RbAuS(100) (Cmcm), 16.5 Å film / PBEsol+D3(BJ) / E$_{vac}$ − E$_{VBM}$: 4.29 eV
boron subphosphide (B$_{6}$P) (R$\bar{3}$m) / PET-OMat-S (machine-learned potential) / formation energy from the elements: -0.27 eV per atom; vs experiment: formation enthalpy -129.7 kJ/mol, or -0.19204 eV/atom (298 K, from white phosphorus; uncertainty up to 25 kcal/mol; assumed Debye temperature used, vapour equilibrium)